Relaxed structures from a DFT study of Ru at the coincidence interface of Ir(111) with N-terminated WC-type TaN(0001)

They can include metastable forms and reference structures, such as a clean host or a free molecule. Learned potentials proposed many of the starting structures, and made any amorphous part.

A slab (Ir93N52RuTa39, net moment 0.4 μB), relaxed in r2SCAN with the first 42 atoms held:
185
Lattice="10.8748 0 0 -5.4374 9.4178 0 0 0 33.91" pbc="T T F"
Ta 2.518 2.429 13.333
Ta 5.437 3.144 13.303
Ta 8.373 3.817 13.319
Ta 0.431 4.548 13.342
Ta 3.359 5.335 13.327
Ta 6.307 6.026 13.291
Ta -1.634 6.714 13.327
Ta -3.7 8.926 13.334
Ta 4.614 0.254 13.359
Ta 7.546 0.942 13.377
Ta -0.363 1.655 13.379
Ta 1.271 7.481 13.382
Ta 4.24 8.224 13.37
N 5.052 4.891 14.431
N -2.933 5.482 14.431
N 1.413 1.151 14.546
N 4.171 2.059 14.496
N 7.041 2.669 14.458
N -0.926 3.288 14.507
N 2.119 4.188 14.505
N -0.013 6.172 14.508
N 3.01 7.044 14.493
N 6.004 7.678 14.458
N -2.02 8.349 14.47
N 9.274 0.473 14.604
N 0.789 9.212 14.569
Ir 5.238 0.463 16.293
Ir -0.283 5.341 16.341
Ir 3.671 7.456 16.347
Ir 2.227 0.54 16.417
Ir 7.886 0.484 16.431
Ir 10.448 0.524 16.398
Ir 3.841 2.701 16.404
Ir 6.597 2.845 16.402
Ir -1.568 2.986 16.433
Ir 2.414 5.045 16.368
Ir 5.122 5.132 16.416
Ir -3.023 5.276 16.419
Ir 6.372 7.576 16.43
Ir -1.763 7.695 16.357
Ir 1.035 7.58 16.478
Ir 1.052 2.857 16.555
Ru -0.385 7.961 5.584
N -2.102 8.442 6.447
N 9.214 0.458 6.514
N 1.301 1.191 6.505
N 4.204 1.948 6.5
N 7.107 2.677 6.488
N -0.812 3.392 6.504
N 2.161 4.108 6.486
N 5.047 4.819 6.468
N -2.917 5.53 6.494
N 0.052 6.236 6.451
N 2.983 6.983 6.511
N 5.872 7.675 6.486
N 0.884 9.2 6.46
Ta 5.459 3.111 7.449
Ta 6.312 6.026 7.436
Ta 7.58 0.999 7.535
Ta -0.393 1.681 7.516
Ta 2.492 2.38 7.516
Ta 8.433 3.822 7.512
Ta 0.474 4.533 7.522
Ta 3.366 5.307 7.452
Ta 4.211 8.25 7.527
Ta -3.79 8.924 7.52
Ta 4.593 0.267 7.571
Ta -1.659 6.701 7.562
Ta 1.333 7.487 7.578
N 9.223 0.478 9.117
N 1.276 1.192 9.107
N 4.197 1.903 9.102
N 7.161 2.613 9.091
N -0.802 3.361 9.106
N 2.083 4.084 9.089
N 5.038 4.82 9.057
N -2.881 5.538 9.091
N 0.027 6.282 9.076
N 2.942 7.017 9.113
N 5.884 7.758 9.088
N -2.048 8.437 9.072
N 0.854 9.154 9.087
Ta 5.461 3.126 10.434
Ta 3.364 5.305 10.442
Ta 6.298 6.03 10.426
Ta 4.628 0.231 10.474
Ta 7.555 0.948 10.48
Ta -0.39 1.676 10.483
Ta 2.53 2.405 10.464
Ta 8.394 3.843 10.455
Ta 0.44 4.577 10.463
Ta -1.645 6.75 10.461
Ta 1.28 7.476 10.487
Ta 4.209 8.205 10.476
Ta -3.732 8.927 10.46
N 5.035 4.829 11.823
N -2.906 5.535 11.835
N 9.236 0.464 11.908
N 1.29 1.197 11.874
N 4.205 1.933 11.863
N 7.128 2.625 11.856
N -0.815 3.353 11.871
N 2.104 4.107 11.859
N 0.027 6.266 11.883
N 2.946 6.999 11.88
N 5.891 7.719 11.852
N -2.05 8.447 11.864
N 0.86 9.166 11.911
Ir 2.424 2.054 18.637
Ir 5.158 2.053 18.586
Ir 7.868 2.095 18.605
Ir 1.048 4.443 18.623
Ir 3.785 4.392 18.592
Ir 6.496 4.43 18.581
Ir -1.669 4.475 18.61
Ir 2.401 6.745 18.591
Ir -3.051 6.805 18.591
Ir -0.337 6.806 18.605
Ir 5.1 6.754 18.592
Ir -4.439 9.129 18.623
Ir -1.694 9.15 18.572
Ir 1.054 9.143 18.603
Ir 3.758 9.12 18.612
Ir -0.322 2.086 18.655
Ir 1.049 1.292 20.845
Ir 3.771 1.278 20.81
Ir 6.481 1.281 20.814
Ir 9.195 1.286 20.831
Ir 2.413 3.636 20.812
Ir 5.131 3.636 20.814
Ir 7.842 3.645 20.815
Ir -0.311 3.661 20.834
Ir -1.679 6.009 20.829
Ir 1.049 5.996 20.83
Ir 3.76 5.988 20.813
Ir 6.479 5.996 20.813
Ir 2.397 8.348 20.811
Ir 5.106 8.345 20.826
Ir -3.032 8.351 20.826
Ir -0.314 8.355 20.833
Ir 5.132 0.498 23.044
Ir 7.843 0.496 23.044
Ir 3.77 2.862 23.042
Ir 6.484 2.861 23.043
Ir 2.395 5.218 23.045
Ir 5.123 5.205 23.041
Ir 7.843 5.217 23.045
Ir 3.763 7.561 23.035
Ir 6.486 7.561 23.05
Ir 2.416 0.514 23.056
Ir 10.561 0.498 23.068
Ir 1.056 2.861 23.061
Ir 9.198 2.858 23.054
Ir -0.313 5.209 23.06
Ir -1.679 7.58 23.063
Ir 1.041 7.568 23.068
Ir -0.298 2.075 25.234
Ir 7.82 2.064 25.238
Ir -1.659 4.437 25.235
Ir -3.015 6.794 25.241
Ir 5.107 6.764 25.236
Ir -4.379 9.149 25.233
Ir 3.761 9.13 25.225
Ir 2.425 2.084 25.253
Ir 5.126 2.077 25.272
Ir 3.768 4.427 25.27
Ir 6.452 4.409 25.276
Ir 1.041 4.473 25.286
Ir -0.312 6.786 25.293
Ir 2.352 6.779 25.286
Ir -1.635 9.116 25.291
Ir 1.015 9.094 25.296
Ir 1.078 1.309 27.417
Ir 3.802 1.295 27.378
Ir 6.445 1.281 27.384
Ir 9.21 1.301 27.416
Ir -0.345 3.61 27.393
Ir 7.859 3.608 27.386
Ir 2.427 3.676 27.376
Ir -1.803 5.923 27.382
Ir 3.74 5.961 27.381
Ir 6.46 6.03 27.386
Ir -3.08 8.341 27.395
Ir 2.521 8.417 27.384
Ir 5.136 8.351 27.414
